Within r2SCAN with spin–orbit coupling + Boltzmann transport with a constant relaxation time, orthorhombic YMoC$_2$ in Pnma, no. 62 (r2SCAN structure, axes b < a < c) (remark: the same calculation in r2SCAN missed its lab check on Hall coefficients for a constant mean free path; the mean Hall coefficient's sign depends on the scattering that is assumed) is found to have an ordinary Hall coefficient for B ∥ a and ω$_{cτ}$ ≪ 1 at 295 K (R$_H$ < 0 for electrons) of 4.11 ×10⁻¹⁰ m³/C, a weak-field ordinary Hall coefficient at 295 K with the magnetic field along the b axis of -2.66 ×10⁻¹⁰ m³/C, a weak-field ordinary Hall constant at 295 K for a c-axis field (positive if hole-like) of 7.11 ×10⁻¹⁰ m³/C and a direction-averaged ordinary low-field Hall coefficient R$_H$ at 295 K (negative for electrons) of 2.85 ×10⁻¹⁰ m³/C. Within r²SCAN, a Zn atom (bonded to 4 O; 2.94 Å from the defect) at an O vacancy holding one H (charge -1; as H on metal; the missing O was bonded to 3 In and 1 Zn; nearest metals Zn at 1.8 Å, In at 1.8 Å, In at 2.2 Å, Zn at 2.9 Å and In at 3.2 Å) in amorphous In-Zn oxide (In:Zn = 2:1) (remark: such values missed their lab check; a learned potential made the glass; it may ionize in a larger cell; metals trap two of the electrons, and in HSE06 such forms are almost never as stable as charge +1) is found to have a C_Q (e²qQ/h) of ⁶⁷Zn of 21.8 MHz and an EFG tensor asymmetry of 0.76.